Compound, Symmetry, Theory, Lowest plasma frequency of any direction [eV], Highest plasma frequency of any direction [eV], Plasma frequency along a [eV], Plasma frequency along b [eV], Plasma frequency along c [eV], Root-mean-square Fermi velocity [10⁵ m/s]
Ta3W, P4/mmm, r²SCAN, 4.46, 7.56, 7.56, 7.56, 4.46, 5.61